DFT results

Formula; Symmetry; Method; Contrast of the reticle's dense line/space pattern [%]; Best focus (BF) difference between two pitches on the photomask [nm]
La5Bi2O12; C2/m; Meep, on r2SCAN; 100; 13.4
Heusler Ir2MnGa; -; Meep, on r2SCAN; 94.0; 7.4
Zr3MnOs2; P4/mmm; Meep, on r2SCAN; 91.4; 9.4
CaPtSn; Pnma; Meep, on r2SCAN; 95.3; 8.4
W2Mo3Si3; Ibam; Meep, on r2SCAN; 96.6; 5.6
Gd3Tl7; Cmmm; Meep, on r2SCAN; 93.1; 15.7
Pd7InGa2; I4/mmm; Meep, on r2SCAN+rVV10; 95.8; 10.0
FeCo3Al2; P-3m1; Meep, on r2SCAN; 97.1; 5.8
CsCl-type RuSi; -; Meep, on r2SCAN; 99.8; 12.6
Pd7InAs2; I4/mmm; Meep, on r2SCAN+rVV10; 97.7; 6.6
MgNi2Sn; Fm-3m; Meep, on r2SCAN; 92.4; 8.0
PdAu7; Fm-3m; Meep, on r2SCAN; 98.5; 6.5
IrAl3; P63/mmc; Meep, on r2SCAN; 93.0; 5.7
α-Zr; P63/mmc; Meep, on r2SCAN; 92.6; 16.5
Li3ScIn4; R-3m; Meep, on r2SCAN; 93.7; 18.2
Sc4CoPd3; P4/mmm; Meep, on r2SCAN; 92.6; 10.6